Pb4Sn2SeSTe4 (C2) / r2SCAN+rVV10 (remark: doubtful: the cell and its end members may not have kept one structure) / energy relative to the composition-weighted average of Pb2SnSeTe2 and Pb2SnSTe2 in their Imm2 forms: 0.171 meV atom⁻¹